DFT results

- ordered Ag2Mg0.125Cd0.875SiS4 (#8): r2SCANh volume 22.2 Å³/atom
- Cu2ZnGeSe2S2 (#31): r²SCAN volume 20.1 Å³/atom
- ordered Sr1.5Ca0.5MnO4 (#99): r²SCAN volume 12.4 Å³/atom
- GdCd3 (P63/mmc): r²SCAN volume 23.6 Å³/atom